DFT results

According to r2SCAN meta-GGA, the (10-10) surface of ZnO (8.5 Å slab) has a calculated lowest direct bandgap of 1.402 eV. In the lab, bulk ZnO (P63mc) shows a band gap of 3.44 eV (0 K).

At the PET-OMat-S (machine-learned potential) level, the (110) surface of NbN (I41md) (6.2 Å film) shows a γ_surf of 2.6 J/m^2.